DFT results

monoclinic HfO2 (P21/c), Mg on Hf's site next to Ti on Hf's site, net spin 0 μB at charge -2 and 1 μB at charge -3 | HSE (remark: the pair isn't bound at some charges; the host also self-traps holes; such values missed their lab check) | emission width at 0 K (hole capture at charge -3): 0.57 eV
wurtzite AlN (P63mc), Al on N's site, net spin 2 μB at charge +2 and 3 μB at charge +1 | HSE (remark: such values missed their lab check) | emission width at 0 K (electron capture at charge +2): 0.47 eV | emission width at 0 K (hole capture at charge +1): 0.41 eV